DFT results

Compound & Space group & Method & Remark & Result \\
\hline
Al2Te2Se & No. 44 & r2SCAN+rVV10 & - & band gap pressure coefficient -119 meV/GPa; calculated slope of Eg versus the natural logarithm of volume 3.43 eV; calculated logarithmic volume derivative of the minimum direct bandgap 3.43 eV; bulk modulus −V(∂P/∂V) 28.7 GPa \\
SmSI & No. 166 & r2SCAN+rVV10 & 4f levels left out & band gap pressure coefficient -68.8 meV/GPa; calculated slope of Eg versus the natural logarithm of volume 1.61 eV; calculated logarithmic volume derivative of the minimum direct bandgap 2.10 eV; bulk modulus −V(∂P/∂V) 23.4 GPa \\
Ba3GeO5 & No. 160 & r2SCAN & - & band gap pressure coefficient 18.3 meV/GPa; calculated slope of Eg versus the natural logarithm of volume -1.38 eV; calculated logarithmic volume derivative of the minimum direct bandgap -1.38 eV; bulk modulus −V(∂P/∂V) 75.1 GPa \\
C3H6N2O & No. 88 & r2SCAN+rVV10 & - & band gap pressure coefficient -52.1 meV/GPa; calculated slope of Eg versus the natural logarithm of volume 1.04 eV; bulk modulus −V(∂P/∂V) 20.0 GPa \\